First-principles data

Formula	Symmetry	Case	Functional	Remark	CBM effective mass [m0]
MnTl2F6	No. 164	-	AM05	doubtful	4.79
3R-CuScO2	-	+3% biaxial strain in the (11-20) plane	TASK	doubtful	0.75